Relaxed structures from a DFT study of these cases:
- bis(ethylcyclopentadienyl)ruthenium adsorbed on a full inhibitor layer of (dimethylamino)trimethylsilane (bound by SiMe3(NMe2) → SiC3H9* + C2H6N*; 0.7 per nm²) on dried amorphous SiO2, with strained, exposed Si and 1.4 free OH per nm²
- the reaction Ru(EtCp)2 → RuC14H17* + H* (Ru(EtCp)2 = bis(ethylcyclopentadienyl)ruthenium) at a full inhibitor layer of (dimethylamino)trimethylsilane (bound by SiMe3(NMe2) → SiC3H9* + C2H6N*; 0.7 per nm²) on dried amorphous SiO2, with strained, exposed Si and 1.4 free OH per nm²
- the reaction [C2H6N]* + Ru(EtCp)2 → EtCp* + [C2H6N]Ru(EtCp) (Ru(EtCp)2 = bis(ethylcyclopentadienyl)ruthenium) at a full inhibitor layer of (dimethylamino)trimethylsilane (bound by SiMe3(NMe2) → SiC3H9* + C2H6N*; 0.7 per nm²) on dried amorphous SiO2, with strained, exposed Si and 1.4 free OH per nm²

They can include metastable forms and reference structures, such as a clean host or a free molecule. Learned potentials proposed many of the starting structures, and made any amorphous part.

A slab (C19H41NO58RuSi30), relaxed in r2SCAN+rVV10 with the first 34 atoms held:
150
Lattice="12.0481 0 0 -0.1842 12.0409 0 0 0 30" pbc="T T F"
H 6.495 8.504 6
H 1.397 2.37 6.221
H 5.891 4.253 6.189
H 11.44 11.547 6.235
O 0.269 11.591 6.618
O 0.771 2.226 6.933
O 8.161 3.645 7.092
H 10.633 4.226 7.212
Si 6.606 3.958 7.436
Si 6.571 8.685 7.449
Si 0.771 0.764 7.654
O 7.192 10.182 7.744
H 2.94 4.14 7.884
Si 9.444 3.98 8.027
O 5.941 2.668 8.148
O 7.549 7.546 8.092
O 5.076 8.57 8.086
O 2.237 0.405 8.21
O 6.488 5.182 8.481
O 9.145 0.083 8.704
O 11.695 0.874 8.784
O 9.067 5.368 8.81
O 3.884 10.753 8.875
O 9.703 2.679 8.951
Si 7.654 6.183 8.968
Si 7.948 10.878 9.001
Si 3.326 0.06 9.346
Si 10.2 1.178 9.301
Si 4.285 9.267 9.312
O 8.806 9.659 9.647
O 2.968 8.441 9.835
O 6.863 11.426 10.101
O 5.329 9.28 10.562
O 2.308 11.819 10.685
Si 3.095 4.309 9.333
Si 5.366 2.483 9.623
O 3.105 5.889 9.588
O 4.46 1.158 9.658
O 4.451 3.741 10.012
O 1.889 3.539 10.075
O 6.686 2.502 10.526
O 7.3 6.412 10.536
Si 2.83 7.062 10.634
O 10.433 1.127 10.895
O 1.34 6.865 11.234
O 11.753 3.372 11.303
Si 9.09 9.446 11.281
Si 1.298 3.339 11.563
O 9.099 3.264 11.617
Si 7.713 2.436 11.735
Si 7.12 11.583 11.713
Si 10.52 2.478 11.796
O 3.999 7.185 11.759
O 8.917 7.918 11.802
O 10.53 9.995 11.759
O 8.151 0.893 11.933
Si 7.59 6.989 12.017
Si 4.974 8.484 11.972
Si 1.946 0.29 12.115
O 7.988 10.297 12.115
O 1.795 1.914 12.166
O 1.71 4.62 12.511
O 0.368 11.621 12.48
Si 0.927 6.071 12.585
O 6.367 7.923 12.55
O 11.412 5.685 12.814
O 5.911 11.761 12.791
O 6.932 2.904 13.042
O 4.213 9.501 12.957
O 7.74 5.825 13.135
Si 11.228 10.694 13.055
O 2.853 11.839 13.191
O 10.816 2.101 13.324
O 1.24 7.147 13.783
Si 3.491 10.56 13.943
O 10.208 11.641 13.91
O 11.811 9.513 14.012
Si 10.981 5.65 14.397
Si 5.932 11.897 14.437
Si 10.207 1.131 14.477
Si 7.294 2.478 14.559
O 9.607 4.868 14.618
O 8.686 1.658 14.736
Si 8.043 5.287 14.652
Si 0.23 8.114 14.689
O 10.885 7.219 14.823
O 2.387 9.741 14.778
O 6.153 1.401 14.979
O 7.171 11.072 15.033
O 4.563 11.22 14.966
H 0.846 0.536 15.142
H 0.795 2.314 15.204
O 7.293 3.952 15.244
O 0.024 4.833 15.293
H 9.211 9.018 15.341
H 0.791 5.309 15.623
H 8.132 7.283 15.639
C 0.493 1.395 15.72
O 7.708 6.427 15.75
H 2.269 9.888 15.735
H 5.946 8.38 15.778
N 11.09 1.321 15.919
H 3.131 7.705 16.076
C 9.077 9.476 16.325
C 0.919 7.968 16.401
H 9.882 10.209 16.43
Si 7.403 10.269 16.463
H 0.996 1.372 16.688
C 2.285 7.627 16.743
C 6.067 8.986 16.68
H 10.941 3.25 16.812
H 2.552 11.701 16.802
H 5.103 9.45 16.898
C 10.638 2.211 16.982
H 9.552 2.181 17.066
H 9.218 8.706 17.087
H 4.036 5.102 17.276
H 6.315 8.301 17.495
C 0.136 7.66 17.572
H 11.113 7.764 17.644
H 8.317 0.214 17.74
C 2.205 11.266 17.728
H -0.015 11.595 17.663
H 6.566 0.006 17.848
C 7.337 11.514 17.848
H 11.062 1.883 17.939
C 2.338 7.14 18.084
Ru 1.588 9.198 18.079
C 0.853 11.246 18.206
C 3.836 5.156 18.348
H 4.411 7.227 18.533
H 2.985 4.508 18.565
C 0.999 7.164 18.591
H 4.109 10.571 18.683
C 3.038 10.696 18.739
C 3.549 6.599 18.772
H 7.455 11.037 18.825
H 4.708 4.761 18.87
H 10.376 9.515 19.106
H 10.169 11.264 19.116
C 0.847 10.672 19.517
H 0.701 6.866 19.587
C 10.384 10.398 19.746
C 2.202 10.327 19.833
H 3.404 6.652 19.855
C 11.729 10.538 20.444
H 9.576 10.31 20.473
H 2.527 9.86 20.752
H -0.147 9.684 21.106
H 11.708 11.424 21.092

A slab (C5H23NO58Si30), relaxed in r2SCAN+rVV10 with the first 34 atoms held:
117
Lattice="12.0481 0 0 -0.1842 12.0409 0 0 0 27.5" pbc="T T F"
H 6.495 8.504 6
H 1.397 2.37 6.221
H 5.891 4.253 6.189
H 11.44 11.547 6.235
O 0.269 11.591 6.618
O 0.771 2.226 6.933
O 8.161 3.645 7.092
H 10.633 4.226 7.212
Si 6.606 3.958 7.436
Si 6.571 8.685 7.449
Si 0.771 0.764 7.654
O 7.192 10.182 7.743
H 2.94 4.14 7.884
Si 9.444 3.98 8.027
O 5.941 2.668 8.148
O 7.549 7.546 8.092
O 5.076 8.57 8.086
O 2.237 0.405 8.21
O 6.488 5.182 8.481
O 9.145 0.083 8.704
O 11.695 0.874 8.784
O 9.067 5.368 8.81
O 3.884 10.753 8.875
O 9.703 2.679 8.951
Si 7.654 6.183 8.968
Si 7.948 10.878 9
Si 3.326 0.06 9.347
Si 10.2 1.178 9.301
Si 4.285 9.267 9.312
O 8.806 9.659 9.647
O 2.968 8.441 9.835
O 6.863 11.426 10.101
O 5.329 9.28 10.562
O 2.308 11.819 10.685
Si 3.097 4.312 9.328
O 3.165 5.902 9.499
Si 5.374 2.483 9.63
O 4.47 1.152 9.663
O 4.44 3.727 10.016
O 1.879 3.612 10.125
O 6.69 2.544 10.545
O 7.332 6.401 10.543
Si 2.865 7.033 10.583
O 10.432 1.143 10.891
O 1.383 6.75 11.18
Si 9.069 9.459 11.265
O 11.787 3.38 11.434
Si 1.346 3.354 11.629
O 10.512 10.051 11.627
O 9.123 3.245 11.685
O 4.053 7.136 11.69
Si 7.091 11.578 11.723
Si 7.716 2.434 11.757
Si 10.544 2.45 11.842
O 8.948 7.936 11.797
O 8.139 0.882 11.912
Si 7.654 6.97 12.022
Si 4.995 8.444 11.971
Si 1.923 0.297 12.094
O 7.965 10.289 12.121
O 1.921 1.932 12.194
O 0.229 11.843 12.257
O 1.749 4.604 12.611
O 6.392 7.867 12.554
Si 1.133 6.124 12.659
O 5.88 11.764 12.803
Si 11.301 10.721 12.863
O 4.203 9.407 13.009
O 6.95 2.859 13.089
O 7.948 5.816 13.123
O 11.652 6.047 13.202
O 2.594 11.59 13.236
O 10.847 2.012 13.357
O 0.108 9.511 13.517
O 1.827 7.261 13.609
O 10.321 11.496 13.913
Si 3.359 10.388 14.004
Si 1.041 8.488 14.359
Si 10.282 0.987 14.478
Si 5.839 11.885 14.462
Si 7.462 2.404 14.558
O 8.732 1.401 14.708
Si 8.216 5.436 14.7
Si 11.336 6.193 14.816
H 0.945 1.093 14.904
H 8.82 8.659 14.933
O 2.283 9.465 14.854
O 4.415 11.223 14.925
O 6.229 1.395 15.008
O 9.748 5.928 15.012
O 7.951 3.862 15.133
O 7.007 10.979 15.079
O -0.055 7.648 15.278
H 5.469 8.357 15.538
H 11.825 4.176 15.634
H 7.055 7.149 15.564
O 0.105 5.081 15.671
O 7.179 6.204 15.668
C 0.524 0.936 15.899
N 11.151 1.26 15.909
C 8.837 9.067 15.949
H 9.665 9.78 15.977
H 0.539 11.937 16.198
Si 7.247 9.945 16.345
C 5.765 8.815 16.487
H 1.064 1.593 16.587
H 9.069 8.254 16.64
H 4.909 9.403 16.825
C 10.572 1.247 17.239
H 9.518 1.519 17.196
H 5.92 8.016 17.216
H 10.66 0.263 17.722
H 11.084 1.974 17.879
C 7.382 10.914 17.928
H 8.239 11.587 17.924
H 6.483 11.514 18.093
H 7.49 10.242 18.783

A slab (C19H41NO58RuSi30), relaxed in r2SCAN+rVV10 with the first 34 atoms held:
150
Lattice="12.0481 0 0 -0.1842 12.0409 0 0 0 30" pbc="T T F"
H 6.495 8.504 6
H 1.397 2.37 6.221
H 5.891 4.253 6.189
H 11.44 11.547 6.235
O 0.269 11.591 6.618
O 0.771 2.226 6.933
O 8.161 3.645 7.092
H 10.633 4.226 7.212
Si 6.606 3.958 7.436
Si 6.571 8.685 7.449
Si 0.771 0.764 7.654
O 7.192 10.182 7.744
H 2.94 4.14 7.884
Si 9.444 3.98 8.027
O 5.941 2.668 8.148
O 7.549 7.546 8.092
O 5.076 8.57 8.086
O 2.237 0.405 8.21
O 6.488 5.182 8.481
O 9.145 0.083 8.704
O 11.695 0.874 8.784
O 9.067 5.368 8.81
O 3.884 10.753 8.875
O 9.703 2.679 8.951
Si 7.654 6.183 8.968
Si 7.948 10.878 9.001
Si 3.326 0.06 9.346
Si 10.2 1.178 9.301
Si 4.285 9.267 9.312
O 8.806 9.659 9.647
O 2.968 8.441 9.835
O 6.863 11.426 10.101
O 5.329 9.28 10.562
O 2.308 11.819 10.685
Si 3.086 4.3 9.326
O 3.144 5.891 9.5
Si 5.373 2.485 9.628
O 4.475 1.149 9.665
O 4.429 3.721 10.02
O 1.859 3.58 10.094
O 6.71 2.565 10.514
O 7.344 6.398 10.547
Si 2.858 7.031 10.576
O 10.429 1.148 10.9
O 1.367 6.773 11.163
Si 9.071 9.467 11.267
O 11.788 3.364 11.463
Si 1.351 3.341 11.61
O 10.512 10.067 11.634
Si 7.705 2.442 11.75
O 9.126 3.236 11.738
O 4.054 7.124 11.677
Si 7.084 11.577 11.72
O 8.955 7.944 11.801
O 8.119 0.889 11.895
Si 10.547 2.436 11.88
Si 7.662 6.974 12.024
Si 4.995 8.43 11.963
Si 1.931 0.296 12.098
O 7.967 10.297 12.123
O 1.94 1.93 12.182
O 0.231 11.858 12.275
O 1.778 4.615 12.544
O 6.394 7.862 12.546
Si 1.139 6.117 12.633
O 5.869 11.754 12.797
Si 11.31 10.726 12.87
O 6.878 2.875 13.047
O 4.204 9.39 13
O 7.964 5.829 13.134
O 11.665 5.994 13.193
O 2.606 11.576 13.231
O 10.867 2.004 13.408
O 0.126 9.518 13.507
O 1.819 7.249 13.591
O 10.324 11.483 13.939
Si 3.364 10.365 13.996
H 3.227 3.318 14.19
Si 1.043 8.473 14.345
Si 10.223 0.969 14.48
Si 7.387 2.415 14.514
Si 5.828 11.875 14.453
O 8.659 1.411 14.573
Si 8.222 5.43 14.705
Si 11.348 6.173 14.796
O 2.293 9.436 14.841
H 1.622 3.292 14.95
O 4.423 11.185 14.926
O 6.176 1.394 14.988
O 9.78 5.842 15.025
H 8.885 8.728 15.039
C 2.693 3.283 15.148
O 7.873 3.868 15.113
O 7.019 10.994 15.066
H 5.009 4.418 15.154
O -0.104 7.653 15.224
H 1.132 11.849 15.341
H 2.941 2.314 15.614
O 0.15 5.064 15.656
O 7.255 6.258 15.697
H 7.298 7.216 15.686
H 5.569 8.382 15.786
H 11.72 4.268 15.956
N 3.092 4.378 16.008
C 8.912 9.173 16.039
H 9.76 9.861 16.035
C 4.531 4.362 16.145
C 10.798 1.141 16.248
Si 7.323 10.078 16.406
C 0.813 11.8 16.391
H 0.189 10.897 16.457
H 4.891 3.433 16.622
H 10.189 0.336 16.699
C 0.165 0.953 16.709
H 4.881 5.213 16.725
C 5.894 8.911 16.688
H 9.411 2.89 16.771
H 9.131 8.384 16.763
C 10.391 2.447 16.864
H 5.031 9.478 17.046
Ru 1.935 5.493 17.092
H 2.579 10.74 17.062
H 2.905 0.451 17.161
H 1.623 8.424 17.282
C 2.033 11.654 17.291
H 6.135 8.165 17.449
C 0.502 2.007 17.493
C 11.431 2.92 17.591
H 4.029 7.284 17.803
C 1.789 7.517 17.844
H 8.209 11.982 17.759
C 7.468 11.192 17.891
H 1.452 2.162 17.982
C 3.068 6.913 18.129
H 6.508 11.677 18.09
H 11.439 3.832 18.176
H 1.734 11.621 18.34
H 11.775 6.915 18.445
C 0.793 6.747 18.502
H 3.477 3.063 18.554
H 7.742 10.626 18.785
C 2.857 5.761 18.957
H 4.861 5.085 19.056
C 1.428 5.656 19.165
C 3.604 3.417 19.578
C 3.918 4.909 19.58
H 0.931 4.9 19.756
H 4.408 2.848 20.048
H 2.684 3.203 20.124
H 4.076 5.247 20.612

A slab (C10H26O58Si30), relaxed in r2SCAN+rVV10 with the first 34 atoms held:
124
Lattice="12.0481 0 0 -0.1842 12.0409 0 0 0 30" pbc="T T F"
H 6.495 8.504 6
H 1.397 2.37 6.221
H 5.891 4.253 6.189
H 11.44 11.547 6.235
O 0.269 11.591 6.618
O 0.771 2.226 6.933
O 8.161 3.645 7.092
H 10.633 4.226 7.212
Si 6.606 3.958 7.436
Si 6.571 8.685 7.449
Si 0.771 0.764 7.654
O 7.192 10.182 7.744
H 2.94 4.14 7.884
Si 9.444 3.98 8.027
O 5.941 2.668 8.148
O 7.549 7.546 8.092
O 5.076 8.57 8.086
O 2.237 0.405 8.21
O 6.488 5.182 8.481
O 9.145 0.083 8.704
O 11.695 0.874 8.784
O 9.067 5.368 8.81
O 3.884 10.753 8.875
O 9.703 2.679 8.951
Si 7.654 6.183 8.968
Si 7.948 10.878 9.001
Si 3.326 0.06 9.346
Si 10.2 1.178 9.301
Si 4.285 9.267 9.312
O 8.806 9.659 9.647
O 2.968 8.441 9.835
O 6.863 11.426 10.101
O 5.329 9.28 10.562
O 2.308 11.819 10.685
Si 3.086 4.312 9.33
O 3.167 5.904 9.494
Si 5.373 2.487 9.628
O 4.476 1.149 9.667
O 4.424 3.719 10.019
O 1.859 3.631 10.132
O 6.707 2.583 10.514
O 7.344 6.404 10.546
Si 2.873 7.031 10.582
O 10.438 1.155 10.899
O 1.396 6.749 11.188
Si 9.084 9.465 11.259
O 11.796 3.364 11.497
Si 1.359 3.357 11.646
O 10.535 10.059 11.589
Si 7.707 2.449 11.745
O 9.13 3.241 11.739
O 4.066 7.13 11.684
Si 7.098 11.579 11.721
O 8.963 7.944 11.798
O 8.126 0.896 11.866
Si 10.548 2.435 11.89
Si 7.671 6.974 12.023
Si 5.005 8.438 11.969
Si 1.942 0.305 12.095
O 7.992 10.305 12.122
O 1.963 1.94 12.19
O 0.238 11.876 12.261
O 1.77 4.607 12.626
O 6.406 7.87 12.551
Si 1.148 6.124 12.669
Si 11.324 10.722 12.827
O 5.903 11.75 12.822
O 6.881 2.859 13.05
O 4.214 9.393 13.015
O 7.972 5.824 13.125
O 11.662 6.053 13.196
O 2.623 11.582 13.217
O 10.849 1.99 13.418
O 0.155 9.522 13.454
O 1.84 7.26 13.622
O 10.319 11.453 13.889
Si 3.371 10.38 14.001
Si 1.048 8.502 14.34
Si 10.206 0.923 14.464
H 1.125 1.183 14.53
O 8.644 1.343 14.54
Si 7.413 2.398 14.51
Si 5.844 11.879 14.479
Si 8.241 5.412 14.694
Si 11.353 6.216 14.811
H 8.721 8.588 14.78
O 2.285 9.474 14.854
O 4.424 11.206 14.932
O 6.188 1.403 15.007
O 9.778 5.882 15.02
H 3.443 1.724 15.146
O 7.956 3.831 15.089
O 7.015 11 15.128
O -0.09 7.708 15.239
H 2.414 3.115 15.49
C 1.394 1.208 15.592
H 7.095 7.115 15.592
H 5.464 8.366 15.596
O 0.207 5.2 15.68
O 7.207 6.166 15.676
C 2.626 2.081 15.77
H -0.055 4.277 15.804
C 8.829 8.989 15.793
H 9.676 9.678 15.755
H 1.624 0.167 15.856
C 10.89 1.024 16.209
Si 7.305 9.907 16.331
C 0.197 1.66 16.352
H 9.098 8.17 16.463
C 5.801 8.819 16.534
H 10.757 12.008 16.517
H 2.971 2.073 16.806
H 4.97 9.424 16.902
C 10.03 1.81 17.149
H 8.977 1.627 17.303
C 0.096 2.671 17.25
H 5.967 8.017 17.256
H 0.909 3.309 17.57
C 10.777 2.768 17.732
C 7.618 10.803 17.932
H 8.541 11.385 17.904
H 6.798 11.485 18.171
H 10.424 3.503 18.442
H 7.703 10.09 18.755

A molecule (C9H15NRu), relaxed in r2SCAN+rVV10:
26
C9H15NRu
C -0.314 -0.293 -3.116
N 0.668 0.055 -2.115
C 2.044 0.041 -2.515
H -1.341 -0.238 -2.641
H -0.219 -1.321 -3.487
H -0.346 0.403 -3.963
H 2.23 0.747 -3.337
H 2.349 -0.956 -2.863
H 2.668 0.32 -1.668
Ru -0.618 0.335 -0.778
C -1.69 -0.371 0.971
C -0.327 -0.017 1.272
C 0.699 -0.91 1.887
C 0.606 -0.914 3.415
C -0.179 1.385 0.978
C -1.44 1.872 0.484
C -2.361 0.789 0.496
H -2.117 -1.357 1.072
H 0.566 -1.925 1.502
H 1.694 -0.583 1.574
H 0.757 0.09 3.815
H 1.359 -1.572 3.851
H -0.377 -1.257 3.743
H 0.718 1.97 1.126
H -1.653 2.88 0.161
H -3.378 0.826 0.136
